Ni at the Cu(111)/C-terminated 3C-SiC(1̄1̄1̄) coincidence interface, one impurity atom per 0.72 nm², near-coincidence match of 13:9 surface cells, in-plane rotation 13.9°, misfit accommodated by straining SiC -1.4% and -1.4% by RPBE (remark: the same calculation in r2SCAN missed its lab check; an idealized interface, with no sites tried inside the SiC) => solute-induced change in the work of separation per solute atom in the Rice-Wang model, solute on the Cu side after fracture (negative = embrittling) 0.05 eV
Mn substituting for Al at the coincidence interface of NiAl(110) with N-terminated wurtzite AlN(0001̄), one impurity atom per 0.93 nm², near-coincidence match of 8:11 surface cells, in-plane rotation 12.4°, misfit accommodated by straining AlN 3.7% and -2.7% by GGA-PBEsol (remark: the same calculation in r2SCAN missed its lab check; an idealized interface, with no sites tried inside the AlN; the conductor would break within itself first) => Rice-Wang ΔW_sep per solute, solute retained on the cleaved NiAl surface (< 0 embrittling) 0.08 eV
O at the Cu(111)/W(110) coincidence interface, area per solute 1.11 nm², surface cell ratio 10:8, relative rotation 5.3°, residual W strain -0.3% / -2.3% by GGA-PBEsol (remark: the same calculation in r2SCAN missed its lab check; an idealized interface, with no sites tried inside the W; the conductor would break within itself first) => solute-induced change in the work of separation per solute atom in the Rice-Wang model, solute on the Cu side after fracture (negative = embrittling) -0.47 eV
Ni at the coincidence interface of Ru(0001) with O-terminated α-quartz SiO2(0001), one solute atom per 0.82 nm², matched at 13:4 surface cells, rotated by 13.9°, SiO2 strained by -0.9% and -0.9% by RPBE (remark: the same calculation in r2SCAN missed its lab check; an idealized interface, with no sites tried inside the SiO2; the fracture surfaces are metastable; the bare oxygen-rich face may have a lower form) => solute-induced change in the work of separation per solute atom in the Rice-Wang model, solute on the Ru side after fracture (negative = embrittling) -0.58 eV
W_Cu at the Al-terminated θ-CuAl₂(001)/N-terminated WC-type TaN(0001) coincidence interface, one impurity atom per 1.08 nm², near-coincidence match of 3:15 surface cells, in-plane rotation 15°, misfit accommodated by straining TaN 0.1% and -3.7% by RPBE (remark: the same calculation in r2SCAN missed its lab check; an idealized interface, with no sites tried inside the TaN; the fracture surfaces are metastable; a lower, rearranged form isn't counted; may depend strongly on the coverage; the conductor would break within itself first) => Rice-Wang ΔW_sep per solute, solute retained on the cleaved CuAl₂ surface (< 0 embrittling) -0.24 eV
F-doped Σ3 (111)[11̄0] symmetric tilt grain boundary of fcc Al, one segregated atom for every 0.83 nm² of boundary by r²SCAN (remark: only its sign was checked against measurements) => Rice-Wang embrittlement energy per solute atom, signed negative for embrittlers and positive for cohesion enhancers, solute not redistributed after cleavage -1.33 eV, ΔW_sep (solute at its as-cleaved surface site) -0.26 J/m2
fluorine interstitial at the coincident-site interface joining RuAl(110) to the Ti-terminated TiN(111) face, one impurity atom per 1.64 nm², near-coincidence match of 13:21 surface cells, in-plane rotation 11.3°, misfit accommodated by straining TiN 1.7% and -1.2% by GGA-PBEsol (remark: the same calculation in r2SCAN missed its lab check; an idealized interface, with no sites tried inside the TiN; the conductor would break within itself first) => Rice-Wang ΔW_sep per solute, solute retained on the cleaved RuAl surface (< 0 embrittling) -1.33 eV
V at the Cu(111)/Ru(0001) coincidence interface, area per solute 0.72 nm², surface cell ratio 13:12, relative rotation 16.1°, residual Ru strain -2.7% / -2.7% by r²SCAN (remark: this method missed its lab check; an idealized interface, with no sites tried inside the Ru; the conductor would break within itself first) => solute-induced change in the work of separation per solute atom in the Rice-Wang model, solute on the Cu side after fracture (negative = embrittling) 0.92 eV, change in work of separation per unit area (solute on the Cu fracture surface) 0.20 J/m2
interstitial B at the (211) twin boundary in C11b MoSi₂, one segregated atom for every 0.85 nm² of boundary by GGA-PBEsol (remark: not checked against measurements) => Rice-Wang embrittlement energy per solute atom, signed negative for embrittlers and positive for cohesion enhancers, solute not redistributed after cleavage -0.09 eV
Cr at the Σ7 (321)[-111] symmetric tilt grain boundary in bcc Mo, one solute atom per 0.93 nm² by RPBE (remark: only its sign in r2SCAN was checked against measurements) => change in Griffith work of interfacial separation per solute atom (Rice-Wang, negative if embrittling), solute at the energetically preferred site on either fracture surface 0.36 eV
interfacial W in the Ru(0001)/β-Si₃N₄(0001) coincidence-lattice supercell, one impurity atom per 1.58 nm², near-coincidence match of 25:3 surface cells, in-plane rotation 30°, misfit accommodated by straining Si₃N₄ 2.6% and 2.6% by RPBE (remark: the same calculation in r2SCAN missed its lab check; an idealized interface, with no sites tried inside the Si3N4; the fracture surfaces are metastable; includes a transfer of charge that parted faces wouldn't have) => Rice-Wang ΔW_sep per solute, solute retained on the cleaved Si₃N₄ surface (< 0 embrittling) 2.64 eV
Au-doped Σ3 (112)[11̄0] symmetric tilt grain boundary of fcc Cu, one segregated atom for every 0.63 nm² of boundary by r²SCAN (remark: only its sign was checked against measurements) => Rice-Wang embrittlement energy per solute atom, signed negative for embrittlers and positive for cohesion enhancers, solute not redistributed after cleavage -0.31 eV, ΔW_sep (solute at its as-cleaved surface site) -0.08 J/m2